DFT (LDA) predicts that the (11-20) KLiSbTl surface [R3m] (4.7 Å thick film) has a calculated smallest valence-to-conduction band gap at the same k-point of 0.738 eV.

HISS gives the (001) Ca3N3Ta surface [Cmcm] (12.7 Å thick film) a calculated smallest valence-to-conduction band gap at the same k-point of 0.793 eV.

HSE12 gives the (001) FeSSe surface [P213] (5.5 Å thick film) a calculated smallest valence-to-conduction band gap at the same k-point of 3.432 eV.

r2SCAN+D3(BJ)+SOC gives Ga4In2SeTe5 [Cm] a calculated smallest valence-to-conduction band gap at the same k-point of 1.154 eV.